First-principles data

We ran r²SCAN on the neutral point defect Va<sub>K</sub> in InKO<sub>2</sub> (R-3m) (28-atom cell) and found that its mean outward shift of the defect site's first shell of neighbours is 0.054 Å and its largest shift of a host atom is 0.112 Å.

We ran r²SCAN on the neutral point defect In<sub>Sn</sub> in SnIn<sub>4</sub>Ag<sub>3</sub> (P3m1) (32-atom cell) and found that its mean outward shift of the defect site's first shell of neighbours is -0.011 Å and its largest shift of a host atom is 0.258 Å.

We ran r²SCAN on the neutral point defect Va<sub>Ca</sub> in Ca<sub>2</sub>BaP<sub>2</sub> (P-3m1) (45-atom cell) and found that its mean outward shift of the defect site's first shell of neighbours is 0.202 Å and its largest shift of a host atom is 0.341 Å.

We ran r²SCAN+D3(BJ) on the neutral point defect Va<sub>N</sub> (next to 1 S and 1 V) in VS<sub>2</sub>N<sub>3</sub>Cl<sub>2</sub> (P-1) (32-atom cell) and found that its mean outward shift of the defect site's first shell of neighbours is -0.273 Å and its largest shift of a host atom is 0.758 Å.

We ran GGA-PBEsol on the neutral point defect Va<sub>Pd</sub> (site 1 of 4) in Pd<sub>9</sub>Fe<sub>2</sub>Nb (P4/mmm) (48-atom cell) (remark: not the ground state) and found that its mean outward shift of the defect site's first shell of neighbours is -0.056 Å and its largest shift of a host atom is 0.060 Å.

When a neutral Pd vacancy (site 1 of 2) in Pd2SnTe3Se3 (Cm) (27-atom cell) is calculated with GGA-PBEsol (remark: doubtful: the cell, or its vacuum, may be too small for this result), the mean outward shift of the defect site's first shell of neighbours is 0.122 Å.

When the neutral point defect Va<sub>W</sub> (4-fold site) in RhW<sub>3</sub>B<sub>3</sub> (Cmcm) (42-atom cell) is calculated with r²SCAN, the mean outward shift of the defect site's first shell of neighbours is -0.080 Å and the largest shift of a host atom is 0.101 Å.

We ran r²SCAN on the neutral point defect Pt<sub>Sc</sub> in Pt<sub>3</sub>Sc<sub>2</sub>Mg<sub>2</sub> (R-3m) (49-atom cell) and found that its mean outward shift of the defect site's first shell of neighbours is -0.056 Å and its largest shift of a host atom is 0.245 Å.